First-principles data

GeBiSbS4, two-dimensional (2D) nanosheet, +0.8% in-plane biaxial strain by PW91 (remark: doubtful) → ionization potential 5.9 eV
NbMoN2 (P-3m1), +1% uniaxial strain parallel to [0001] by PBE → density of states within about 0.2 eV of the Fermi level 0.410 states/eV per atom, energy relative to the unstrained cell 2.119 meV/atom, uniaxial stress, positive in tension 6.727 GPa
MgGeSi2N4 (I-4), at 4 GPa by r²SCAN → volume 11 Å³ per atom
Zn3Sb2 (P4_2/nmc) by PBE → density 5.680 g/cm³, mean distance to the nearest neighbour 2.663 Å, lattice constant a 9.160 Å, lattice constant c 12.26 Å, mean distance from the Sb site to its first shell of neighbours 2.726 Å [experiment: Zn3Sb2 (orthorhombic): density 6.33 g/cm³]